Calculated properties

Cu3Au-type Cu3Pd, -1% [111] uniaxial strain
functional: LDA (VWN)
mean density of states in a window of roughly ±0.2 eV centred on E_F: 0.381 states/eV per atom
average electron speed at the Fermi level: 6.819 10⁵ m/s

Cu3Ni4 (No. 139)
functional: MS-B86bl
mean density of states in a window of roughly ±0.2 eV centred on E_F: 0.786 states/eV per atom
spin polarisation near the Fermi level: -54.61 %
maximum spin magnetic moment on a single atom: 0.536 Bohr magnetons

Al4NiPtAgRu (No. 47)
functional: DFT (r2SCAN)
mean density of states in a window of roughly ±0.2 eV centred on E_F: 0.274 states/eV per atom

AlHfGe (No. 63), under biaxial strain of +1.5% in the (001) plane, other dimensions fixed
functional: DFT-LDA
mean density of states in a window of roughly ±0.2 eV centred on E_F: 0.428 states/eV per atom
strain energy: 5.805 meV atom⁻¹
mean biaxial stress (tension positive): 3.624 GPa